Computed values

We ran PBEsol+U, on the structure from r²SCAN+U on Mn₂InW₃Se₈ [Cm] (remark: relaxed again into space group C2/m, with a volume 10% larger than its try's) and found that its ion-clamped dielectric constant is 7.74.

We ran r²SCANh on Sr3CdO4 [Pm-3m] and found that its ion-clamped dielectric constant is 4.13, its wavenumber of the lowest optical phonon at the Γ point is -76 cm^-1 and its highest optical phonon frequency for q → 0 including the nonanalytic term is 471 cm^-1.

We ran DFT-r2SCAN on AlTa2O6 [Cmmm] and found that its ion-clamped dielectric constant is 8.35, its wavenumber of the lowest optical phonon at the Γ point is 59 cm^-1 and its highest optical phonon frequency for q → 0 including the nonanalytic term is 883 cm^-1.

When CaGa₂Se₄ [Fddd] is calculated with r²SCANh, the ion-clamped dielectric constant is 5.90, the wavenumber of the lowest optical phonon at the Γ point is 39 cm^-1 and the highest optical phonon frequency for q → 0 including the nonanalytic term is 300 cm^-1.

When Dy₂Mo₃O₁₂ [P4̄2₁m] is calculated with r²SCANh, the ion-clamped dielectric constant is 3.14, the wavenumber of the lowest optical phonon at the Γ point is 38 cm^-1 and the highest optical phonon frequency for q → 0 including the nonanalytic term is 1027 cm^-1.

We ran r²SCANh on Cu₂InAlS₄ [I4̄] and found that its ion-clamped dielectric constant is 6.21, its wavenumber of the lowest optical phonon at the Γ point is 75 cm^-1 and its highest optical phonon frequency for q → 0 including the nonanalytic term is 459 cm^-1.

When ScInS3 [I41/amd] is calculated with DFT-HSE06, the ion-clamped dielectric constant is 5.88, the wavenumber of the lowest optical phonon at the Γ point is 40 cm^-1 and the highest optical phonon frequency for q → 0 including the nonanalytic term is 391 cm^-1.

We ran r²SCANh on MgBeSi₂As₄ [I4̄] and found that its ion-clamped dielectric constant is 8.87, its wavenumber of the lowest optical phonon at the Γ point is 101 cm^-1 and its highest optical phonon frequency for q → 0 including the nonanalytic term is 488 cm^-1.

We ran DFT-r2SCAN on alphaII-VO(PO₄) and found that its ion-clamped dielectric constant is 4.25, its wavenumber of the lowest optical phonon at the Γ point is 125 cm^-1 and its highest optical phonon frequency for q → 0 including the nonanalytic term is 1223 cm^-1.

We ran HSEsol on Bi2MgSnO6 [R3] and found that its ion-clamped dielectric constant is 4.85, its wavenumber of the lowest optical phonon at the Γ point is 81 cm^-1 and its highest optical phonon frequency for q → 0 including the nonanalytic term is 683 cm^-1.

When Sr₂CoO₃ [Immm] is calculated with HSE06, on the structure from r²SCAN+U+rVV10, the ion-clamped dielectric constant is 4.07.

When Mg3FeO4 [Pm-3m] is calculated with HSE06, on the structure from r²SCAN+U, the ion-clamped dielectric constant is 3.46.